First-principles data

| compound | symmetry | theory | undoped conductivity over relaxation time (best conducting, 900 K) [×10¹⁸ per Ω m s] | undoped conductivity over relaxation time (second, 900 K) [×10¹⁸ per Ω m s] | undoped conductivity over relaxation time (third, 900 K) [×10¹⁸ per Ω m s] |
|---|---|---|---|---|---|
| Mg2HfTiN4 | P2/m, No. 10 | HSE06 with spin–orbit coupling | 0.00069 | 0.00066 | 0.00045 |